First-principles data

Ba2ZnH2O2 (I4/mmm) was studied in HSE, where its computed min. direct gap equals 3.48 eV, its computed energy gap including spin-orbit interaction equals 2.63 eV, its calculated density equals 5.29 g/cc and its energy relative to competing phases equals 100 meV/atom.
Ac₂GaAlO₆ (P4/mmm) was studied in HSE, where its computed min. direct gap equals 5.56 eV and its computed energy gap including spin-orbit interaction equals 5.41 eV.